Computed values

We ran DFT-r2SCAN on LaBN2 (P-1, No. 2) and found that its mean electron mass is 1.60 electron masses. We ran r2SCAN+U on CaTiO(PO4) (C2/c, No. 15) and found that its mean electron mass is 2.00 electron masses. We ran r2SCAN+rVV10 on the rubidium cerium actinium selenide Rb3Ce2AcSe6 (C2/m, No. 12) and found that its mean electron mass is 27.00 electron masses. When K2SnI2Br2 (C2/m, No. 12) is calculated with r2SCAN+rVV10, the mean electron mass is 0.56 electron masses. When the rubidium terbium oxide RbTbO2 (R-3m, No. 166) is calculated with DFT-r2SCAN, the mean electron mass is 0.59 electron masses. We ran r2SCAN+rVV10 on FrLiCdPo2 (I-4m2, No. 119) and found that its mean electron mass is 0.11 electron masses. When the strontium silver copper selenide SrAgCuSe2 (C2/m, No. 12) is calculated with DFT-r2SCAN, the mean electron mass is 0.18 electron masses. We ran DFT-r2SCAN on K2PbF4 (Pbam) and found that its mean electron mass is 0.96 electron masses. When AmGe2VO7 (C2) is calculated with r2SCAN+U, the mean electron mass is 12.00 electron masses. We ran DFT-r2SCAN on the cesium rhenium oxide Cs5ReO6 (C2/m, No. 12) and found that its mean electron mass is 0.95 electron masses. When Ge3(PO4)F3 (R3, No. 146) is calculated with DFT-r2SCAN, the mean electron mass is 1.10 electron masses. When Ba2AgGaSe5 (Cmc21) is calculated with r2SCAN+rVV10, the mean electron mass is 0.52 electron masses. We ran r2SCAN+U on the rubidium sodium uranium bromide Rb2NaUBr6 (P21/c, No. 14) and found that its mean electron mass is 50.00 electron masses. When the lead copper neptunium sulfide Pb2CuNpS5 (Cmc21, No. 36) is calculated with DFT-r2SCAN, the mean electron mass is 3.20 electron masses. We ran r2SCAN+rVV10 on C15H14N2O (P-1, No. 2) and found that its mean electron mass is 2.80 electron masses. When infinite-layer SrCuO2 (P4/mmm) is calculated with DFT-HSE06, the mean electron mass is 0.79 electron masses.